Simulation summary

amorphous SiO2 with 4.1 OH per nm², reaction O-H* + Ru(tmm)(CO)3 → O-Ru(CO)3(tmm·H)* (Ru(tmm)(CO)3 = tricarbonyl(trimethylenemethane)ruthenium) at a full inhibitor layer of butanoic acid (bound by nPrCOOH + OH* → C4H7O2* + H2O; 3.4 per nm²), less one molecule per cell,, 1.45 nm² cell by optB88-vdW//r2SCAN+rVV10 (remark: not checked against measurements; one patch of a glass that a learned potential made; the slab has a lower form) => reaction energy before product desorption, relative to the separated reactants -1.00 eV
the reaction CoCp(CO)* → Co(Cp)* + CO* on Al/Co-terminated CoAl(110) by r2SCAN+rVV10//rev-vdW-DF2 (remark: this method puts whole depositions too far uphill; the energy of spin polarization is rev-vdW-DF2's; the slab's lower magnetic state isn't used) => reaction energy relative to isolated adsorbed species, without coadsorbate interactions -0.21 eV
cleavage of hydrogen from surface-bound SiH2OH, with SiHOH and H both staying adsorbed, on tetragonal MoSi2(112) terminated by silicon by RPBE//rev-vdW-DF2 (remark: not checked against measurements) => reaction energy relative to isolated adsorbed species, without coadsorbate interactions -0.37 eV
the reaction CNH2* → CNH* + H* on Co(0001) by RPBE//rev-vdW-DF2 (remark: not checked against measurements) => reaction energy relative to isolated adsorbed species, without coadsorbate interactions 0.19 eV
reaction Al(N(CH3)2)2(Cp)* → Al(N(CH3)2)2* + (Cp)* on Al-terminated θ-CuAl2(001) by RPBE//rev-vdW-DF2 (remark: this method puts whole depositions too far uphill) => reaction energy relative to isolated adsorbed species, without coadsorbate interactions -0.17 eV
F-doped silicon oxide (SiOF) with 7 at.% F (amorphous Si36F8O68 model), reaction Si-O + HF → Si-F + H-O of one molecule with one Si-O bond, attack at the Si of one SiO4 unit, 1.62 Å bond taken as typical, leaving O shared by 2 Si with a bridging angle of 150° by rev-vdW-DF2 on r2SCAN+rVV10 geometries (remark: the same calculation in r2SCAN+rVV10 missed its lab check on reaction energies; the glass is a bond-switching model) => ΔE_rxn (vs. free molecule + empty glass, negative = favourable) -0.04 eV
pristine Ru(0001), reaction SiMe3Cl → SiC2H6* + CH3* + Cl* (SiMe3Cl = chlorotrimethylsilane), slab cell with a surface area of 1.01 nm² by rev-vdW-DF2//r2SCAN+rVV10 (remark: not checked against measurements; other bonds change too) => ΔE, separated reactants → adsorbed products, annealed surface -2.13 eV
bare W(110), reaction Ru(PhEt)(Et-chd) → C16H21Ru* + H* (by C-H scission; Ru(PhEt)(Et-chd) = (1-ethyl-1,4-cyclohexadiene)(ethylbenzene)ruthenium), 1.13 nm² cell by r2SCAN+rVV10 (remark: not checked against measurements) => reaction energy before product desorption, relative to the separated reactants -6.16 eV